We ran MS-B86bl on Cs4Mg2Cd2Sb3As (Fmm2) and found that its harmonic mean of the directional hole effective masses is 0.414 m_e.
We ran optB88-vdW on SrPdCuAsSb (P4/nmm) and found that its V/N is 21.5 Å^3/atom.
When CuHgScTe3 (Cm) is calculated with PBEsol, the arithmetic mean of the Voigt and Reuss shear moduli is 7.66 GPa, the Young's modulus (Voigt–Reuss–Hill average) is 21.81 GPa, the Hill-averaged Poisson ratio is 0.424, the longitudinal sound velocity v_l (polycrystalline) is 3.063 km s⁻¹ and the polycrystalline transverse sound velocity is 1.112 km s⁻¹.
When Cd3Mg3S2Se4 (P3m1) (-2% strain applied along the [11-20] axis) is calculated with r2SCAN, the V/N is 26.2 Å^3/atom.
We ran rev-vdW-DF2 on ZrSi2 (Cmcm) and found that its average DOS within approximately ±0.2 eV of the Fermi level is 0.248 states/eV per atom.
In the lab, RuO4 (C2/c) shows a density of 3.29 g/cm³ (monoclinic, relative density). We ran HSE06+D3 on ruthenium(VIII) oxide (C2/c) and found that its unit-cell parameter a is 9.401 Å, its lattice parameter b is 4.516 Å, its unit cell dimension c is 8.626 Å, its theoretical density is 3.347 g/cm^3, its mean nearest-neighbour distance is 1.670 Å and its conventional unit cell angle β is 116.6 degrees.
When Cd2MgWO6 (P21/c) is calculated with PBEsol, the theoretical band-gap energy is 2.50 eV.
We ran r2SCAN on Cu2CdGeTe4 (I-4) and found that its V/N is 28.8 Å^3/atom.